We ran PBE on the (100) facet of orthorhombic WGeSi (Cmmm) (4.7 Å thick film) and found that its surface energy σ is 1.75 J/m^2.
We ran PBE on the (110) facet of monoclinic In<sub>2</sub>Ge<sub>2</sub>O<sub>7</sub> (16.0 Å thick film) and found that its surface energy σ is 0.77 J/m^2.
When the (100) facet of tetragonal Ni<sub>3</sub>Fe (I4/mmm) (3.5 Å thick film) is calculated with PBE, the surface energy σ is 2.25 J/m^2.
We ran r2SCAN on the (100) surface of LaSi2NbO8 (I-4m2) (3.4 Å film) (remark: doubtful: it includes the strain energy of another functional's geometry) and found that its surface energy σ is 0.91 J/m^2.